| Formula | Space group | System | Method | Remark | Result |
|---|---|---|---|---|---|
| orthorhombic CuZnS2 | Pmc2_1 | (0 1 0)-oriented surface, film thickness 13.0 Å | DFT (PBE) | - | work function 5.65 eV |
| trigonal hafnium ditelluride | P-3m1 | atomically thin sheet, 3-layer | r2SCAN meta-GGA | - | density of states within about 0.2 eV of the Fermi level 0.216 states/eV per atom |
| rock-salt niobium carbide | - | - | DFT (PBE) | doubtful | density of states within about 0.4 eV of the Fermi level 0.375 states/eV per atom |
| cubic BaPtP | P2_13 | P-site As (As_P), substituted fraction x = 1/16 | DFT-LDA | - | substitution energy 0.39 eV |
| HfNi | - | thin film exposing the (001) face, thickness ≈ 8 Å, Zr substituted for the outermost Hf | PBEsol+SOC | - | density of states within about 0.2 eV of the Fermi level 0.848 states/eV per atom |
| In2GaAlP4 | P3m1 | Zn substituting for Al, 1 in 4 | DFT (PBE) | doubtful: it includes the strain energy of another functional's geometry | substitution energy 1.27 eV |
| hexagonal titanium disulfide | P6_3/mmc | atomically thin sheet, 3-layer | DFT-LDA | - | density of states within about 0.2 eV of the Fermi level 0.328 states/eV per atom |
| Rb2SbCl6 | - | thin film exposing the (111) face, thickness ≈ 12 Å, Na substituted for the outermost Rb | WC | - | calculated band gap 0.00 eV |